Simulation summary

r2SCAN predicts that a substitutional nickel impurity at the platinum site (Ni(Pt)) in Nb6PtAg (Pm-3) (site fraction 1/4) has a substitution energy of 1.72 eV.

PBEsol predicts that CuIn2 (Fm-3m) has a volume of 20.4 Å³ per atom.

LDA gives a neutral missing aluminum atom (v(Al)) in AlSCl (P21/m) (vs. pure elements, 48 atoms/cell) (remark: doubtful: it includes the strain energy of another functional's geometry) a formation energy of 5.68 eV.

DD-RSH-CAM gives a substitutional bismuth impurity at the tin site (Bi(Sn)) in AgGaSnS4 (I-4) (site fraction 1/5) a calculated gap between filled and empty levels of 1.206 eV, a net spin moment of the cell of 1 μB and a largest spin moment on one atom of 0.171 μB.

r2SCAN gives Ba4SO3 (Cmce) an energy of mixing from BaO and BaS in the P63/mmc structure of 113.6 meV/atom.

PBEsol predicts that MgIn2VO6 (R3) has a density of states within about 0.4 eV of the Fermi level of 0.347 states/eV per atom, a spin polarisation near the Fermi level of 97.36 % and a largest spin moment on one atom of 0.819 μB.

HSE06 gives Zr6CN4O (C2) a volume of 12.1 Å³ per atom.

PBEsol gives a substitutional iron impurity at the iridium site (Fe(Ir)) (site 2 of 2) in TiCrIr6 (P-6m2) (site fraction 1/18) a substitution energy of 0.55 eV.